First-principles data

r2SCAN+rVV10 gives In3AlGeSiAs4 in Pmn21 a shear modulus of 36 GPa and a Young's modulus of 92 GPa.
r2SCAN predicts that PdPo₇O₁₆ in No. 2 has a shear modulus of 33 GPa and a Young's modulus of 85 GPa.